With r2SCAN, we obtain for AuRu (P4/nmm) a bulk elastic modulus of 199 GPa. With HSE06, we obtain for AlCFe2La2Si (Cm) a bulk elastic modulus of 87 GPa.